When Li2CaY3S6 (C2/m, #12) is calculated with DFT-r2SCAN, the Debye temperature derived from elastic moduli is 411.7 K.